DFT results

Task: estimate the AM05 result for K2TlPBr6 in No. 148.
Answer: volume 36 Å³ per atom